Simulation summary

Formula & System & Functional & Remark & Result \\
\hline
aqueous SiH(GeH3)(OH)-GeH3 + HF2⁻ reaction (Si–Ge cleavage, SiGe cluster model) & 3 further explicit waters, etchant at 1 mol/L, associative path & LC-ωPBE-D3(BJ)/SMD//B3LYP-D4 & this method missed its lab check; in ωB97M-V/SMD it lies below a neighboring minimum, so is no barrier from that side & Gibbs energy of the fourth transition state relative to the separated reactants (H transfer, 25 °C) 48.9 kJ/mol \\
HF attack on a GeF3-SnH3 cluster representing GeSn with Ge–Sn bond rupture in aqueous medium & 3 further explicit waters, etchant at 1 mol/L, associative path & ωB97M-V/C-PCM//B3LYP-D4 & this method missed its lab check; in ωB97M-V/SMD it lies below a neighboring minimum, so is no barrier from that side & Gibbs energy of the fourth transition state relative to the separated reactants (H transfer, 25 °C) 175.7 kJ/mol; Gibbs energy of the fifth transition state relative to the separated reactants (H transfer, 25 °C) 163.7 kJ/mol \\
splitting of the Ge-Ge bond by aqueous F⁻ in the Ge(GeH3)F2-GeH3 cluster representing germanium & 3 further explicit waters, etchant at 1 mol/L, associative path & LC-ωPBE-D3(BJ)/SMD//B3LYP-D4 & this method missed its lab check & Gibbs energy of the fourth transition state relative to the separated reactants (H transfer, 25 °C) 127.7 kJ/mol; Gibbs energy of the product complex relative to the separated reactants (25 °C) -4.0 kJ/mol \\
breaking of the silicon–oxygen bond of SiF3-OSiH3, a cluster mimicking SiO2, by the F⁻ anion with the NH4⁺ cation in water & 3 further explicit waters, etchant at 1 mol/L, its parts already together, associative path & PBE0-D3(BJ)/SMD//B3LYP-D4 & this method missed its lab check & Gibbs energy of the fourth transition state relative to the separated reactants (Si-O breaks, 25 °C) 6.4 kJ/mol; Gibbs energy of the product complex relative to the separated reactants (25 °C) -15.7 kJ/mol \\
the aqueous cleavage of the Si-N bond of Si(NH2)2F-N(SiH3)2 (a cluster model of silicon nitride) by water & 3 further explicit waters, in pure water, associative path & LC-ωPBE-D3(BJ)/SMD//B3LYP-D4 & this method missed its lab check & Gibbs energy of the fourth transition state relative to the separated reactants (Si-O forms and H transfer, 25 °C) 34.3 kJ/mol; Gibbs energy of the fourth intermediate relative to the separated reactants (adduct, 25 °C) -49.1 kJ/mol; Gibbs energy of the fifth intermediate relative to the separated reactants (adduct, 25 °C) 14.4 kJ/mol; Gibbs energy of the sixth transition state relative to the separated reactants (H transfer, 25 °C) 20.3 kJ/mol; Gibbs energy of the sixth intermediate relative to the separated reactants (adduct, 25 °C) 16.8 kJ/mol; Gibbs energy of the product complex relative to the separated reactants (25 °C) -45.3 kJ/mol \\
F⁻-mediated hydrolysis of the Si–O linkage in the SiO2 model compound Si(OSiH3)2(OH)-OSiH3 under aqueous conditions & 3 further explicit waters, etchant at 1 mol/L, associative path & PBE0-D3(BJ)/SMD//B3LYP-D4 & this method missed its lab check & Gibbs energy of the fourth transition state relative to the separated reactants (Si-O breaks, 25 °C) 70.8 kJ/mol; Gibbs energy of the product complex relative to the separated reactants (25 °C) 15.6 kJ/mol \\
the aqueous cleavage of the V-O bond of VO(OH)2-OVO(OH)2 (a cluster model of V2O5) by H2O2 (keeping its O-O bond) & 3 further explicit waters, etchant at 1 mol/L, a path on which the metal first binds the new group & ωB97M-V/C-PCM//B3LYP-D4 & this method missed its lab check; includes the metal's uptake of water; the metal may hold too few waters; forms with a further bridge, which can be much lower, were left out & Gibbs energy of the fourth transition state relative to the separated reactants (H transfer, 25 °C) 41.7 kJ/mol; Gibbs energy of the fourth intermediate relative to the separated reactants (with the bond whole and a new group other than water on the metal, 25 °C) 29.8 kJ/mol; Gibbs energy of the fifth transition state relative to the separated reactants (V-O breaks, 25 °C) 50.9 kJ/mol; Gibbs energy of the product complex relative to the separated reactants (25 °C) 28.9 kJ/mol \\
the aqueous cleavage of the Si-N bond of SiF3-N(SiH3)2 (a cluster model of silicon nitride) by F⁻ & 3 further explicit waters, etchant at 1 mol/L, associative path & LC-ωPBE-D3(BJ)/SMD//B3LYP-D4 & this method missed its lab check & Gibbs energy of the fourth transition state relative to the separated reactants (Si-N breaks, 25 °C) -21.3 kJ/mol; Gibbs energy of the product complex relative to the separated reactants (25 °C) -47.7 kJ/mol \\
aqueous cleavage of the Si-O bond of SiF2-O in the ring SiF2O(SiH2O)3 (a cluster model of SiO2) by F⁻ & 3 further explicit waters, etchant at 1 mol/L, associative path & ωB97M-V/C-PCM//B3LYP-D4 & this method missed its lab check & Gibbs energy of the fourth transition state relative to the separated reactants (Si-O breaks, 25 °C) 13.7 kJ/mol; Gibbs energy of the product complex relative to the separated reactants (25 °C) -12.5 kJ/mol \\
the aqueous cleavage of the Si-O bond of SiF3-OB(OH)3⁻ (a cluster model of borosilicate glass) by H3PO4 & 3 further explicit waters, etchant at 1 mol/L, associative path & r2SCAN-D4/SMD//B3LYP-D4 & this method missed its lab check; in ωB97M-V/SMD it lies below a neighboring minimum, so is no barrier from that side & Gibbs energy of the fourth transition state relative to the separated reactants (2 H transfers, 25 °C) -6.4 kJ/mol \\
Si-N cleavage reaction in silicon nitride wet etching by aqueous NH2O⁻ (model cluster SiF3-N(SiH3)2) & 3 further explicit waters, etchant at 1 mol/L, associative path & ωB97M-V/SMD//B3LYP-D4 & this method missed its lab check & Gibbs energy of the fourth transition state relative to the separated reactants (Si-O forms, 25 °C) -48.3 kJ/mol; Gibbs energy of the fourth intermediate relative to the separated reactants (adduct, 25 °C) -65.3 kJ/mol; Gibbs energy of the fifth transition state relative to the separated reactants (H transfer, 25 °C) -52.2 kJ/mol; Gibbs energy of the fifth intermediate relative to the separated reactants (adduct, 25 °C) -71.2 kJ/mol; Gibbs energy of the product complex relative to the separated reactants (25 °C) -97.0 kJ/mol \\
aqueous Si(OH)F2-OSiH3 + H2F3⁻ reaction (Si–O cleavage, SiO2 cluster model) & 3 further explicit waters, etchant at 1 mol/L, associative path & ωB97M-V/SMD//B3LYP-D4 & this method missed its lab check; in ωB97M-V/SMD it lies below a neighboring minimum, so is no barrier from that side & Gibbs energy of the fourth transition state relative to the separated reactants (H transfer, 25 °C) -27.9 kJ/mol \\